DFT results

r2SCAN gives the (311) surface of Ru2FeSn in Fm-3m a surface formation energy of 2.4 J m⁻². r²SCAN+D4 gives In₂Se₅ in No. 19 a G of 11 GPa and a Young's modulus E of 26 GPa. PBEsol gives BaZnAl4Si2 in P4/mmm a formation enthalpy of -0.2 eV atom⁻¹. HSEsol predicts that GaMg₈Se₃Te₆ in No. 1 has a volume of 30 A^3/atom. r2SCAN predicts that WNi9Pt2 in C2/m has a theoretical electronic band gap of 0.0 eV. HSE06 gives CrVO4-type titanium orthosilicate a net magnetic moment μ of 0.0 μ_B/atom. r2SCAN gives F₄Li₂Zn(100) surface in No. 91 a surface formation energy of 0.7 J m⁻². RPA on RPBE's orbitals, for r²SCAN's lowest face predicts that Al₃Co in No. 12 has a RPA surface energy of 1.68 J m⁻². r2SCAN predicts that C₂₁Si₁₉ in No. 5 has a volume of 10 A^3/atom. r²SCAN+rVV10 gives Ba2HgSe2 in P42/mcm a ρ of 5.98 g/cm^3, an energy relative to competing phases of 119 meV per atom and a cohesive energy of the solid of 3.92 eV atom⁻¹. r2SCAN predicts that AlBeCaN₄P(10-11) surface in No. 144 (remark: may be polar) has a surface formation energy of 2.0 J m⁻². the study of a defect (r²SCAN, against HSE06's band edges, with one trapped carrier's self-interaction removed) gives H at an interstitial site in weberite-type calcium pyroantimonate a mid-gap defect formation energy in the most favourable chemical-potential limit of -0.12 eV. r²SCAN+rVV10 predicts that IrLaSe₃ in No. 62 has a volume of 22 A^3/atom. r2SCAN predicts that C₂MoTi in No. 160 has a formation enthalpy of -0.6 eV atom⁻¹. r2SCAN gives Hf₂N₄NbRb(0001) surface in No. 186 a surface formation energy of 0.2 J m⁻². RPA on RPBE's orbitals, for r²SCAN's lowest face gives CaSi₂Y in No. 38 a RPA surface energy of 0.95 J m⁻².